PBEsol run on ordered KTa0.5Nb0.5O3 (space group Pm), -0.75% biaxial strain in the (001) plane finished: calculated lowest direct band-gap energy E_dir = 2.498 eV
HSE06@PBE run on ordered Ga2.5Al0.5NP2 (space group Cm) finished: calculated lowest direct band-gap energy E_dir = 1.090 eV
LDA run on La2MgGe2 (space group P4/mbm), -3% uniaxial strain along [110] finished: calculated band gap Eg = 0.0 eV
MACE-MPA-0 (machine-learned potential) run on TlAlP2 (space group R3m) (remark: without LO-TO splitting) finished: highest Γ-point phonon frequency = 401 cm^-1
PBEsol run on Zn2MgO3 (space group Imm2), +2.4% uniaxial strain along [001] finished: static relative permittivity = 8
PBE+U run on CoSeO3F (space group P2_1/c) finished: mean atomic volume = 13 Å³/atom
optB88-vdW run on Sn8AgAu (space group C222) finished: mean atomic volume = 26 Å³/atom
PET-OMat-S (machine-learned potential) run on ordered Hf0.5Ti0.5MoSi2 (space group Pm) finished: K0 = 171 GPa
SevenNet-0 (machine-learned potential) run on ordered In0.75Ga0.25As (space group Pmm2), +2% biaxial strain in the (001) plane finished: mean atomic volume = 29 Å³/atom
PET-OMat-S (machine-learned potential) run on CuCsCl2 (space group Cmcm) finished: formation energy per atom = -1.3 eV atom⁻¹
PBE run on Bi2TiAlO6 (space group P4/mmm), at 1.5 GPa finished: mean atomic volume = 12 Å³/atom
PBE run on TlScS2 (space group P6_3/mmc) finished: calculated lowest direct band-gap energy E_dir = 1.670 eV
AM05 run on ordered Al0.25In0.25Ga0.5Sb (space group P-4m2), -1.5% biaxial strain in the (100) plane, other dimensions held finished: E(ε) − E(0) = 5.323 meV per atom, ⟨σ∥⟩ (tension positive) = -1.924 GPa
HSE06 run on ordered LiGa0.5Al0.5Ge (space group R3m), +5.4% shear strain between [11-20] and [0001] finished: calculated lowest direct band-gap energy E_dir = 0.489 eV
PBEsol run on NiCo3Ge2 (space group Pm), +4.5% shear strain between [100] and [010] finished: magnetic moment = 0.3 μ_B/atom
r2SCAN run on InTlP2 (space group P4/mmm) finished: DOS within ~0.2 eV of EF = 0.353 states/eV per atom, ⟨vF⟩ = 8.469 10⁵ m/s